DFT results

Ga vacancy with 3 added H near the amorphous HfO₂/amorphous InGa₃Zn₂O₈ interface, 3.0 Å into the a-InGa₃Zn₂O₈ from interface 1 by HSE06 (remark: one site in one model; shallow levels aren't counted; includes a wider rearrangement of the stack) -> stable charge state q at EF = EV (amorphous InGa₃Zn₂O₈) 3 e, thermodynamically stable charge state for EF at the a-InGa₃Zn₂O₈ CBM 0.00 e
O vacancy with added H near the amorphous Al₂O₃/amorphous InGa₃Zn₂O₈ interface, 0.7 Å into the a-Al₂O₃ from interface 1 by TASK (remark: one site in one model; shallow levels aren't counted; the passivant doesn't stay bonded at the defect; includes a wider rearrangement of the stack) -> stable charge state q at EF = EV (amorphous InGa₃Zn₂O₈) 3 e, thermodynamically stable charge state for EF at the a-InGa₃Zn₂O₈ CBM 1 e